Computed values

| formula | space group | theory | formation energy [eV per atom] | experiment |
|---|---|---|---|---|
| La₂PdGe₆ | #64 | r²SCAN | -0.65 | - |
| tin(II) sulfide (SnS) | #13 | r²SCAN+rVV10 | -0.48 | SnS (Pnma): formation enthalpy -100 kJ/mol (298 K) |
| MgTh₂N₃ | #71 | r²SCAN | -1.52 | - |
| Zr₄Ta₄C₇ | #139 | r²SCAN | -0.80 | - |